Computed values

compound	space group	case	method	result
Y2Ni	P3m1	-	PBEsol	volume 23 Å³ per atom
Li4MgZr3N6	P3m1	neutral N vacancy, N-rich	r2SCAN	formation energy 1.7 eV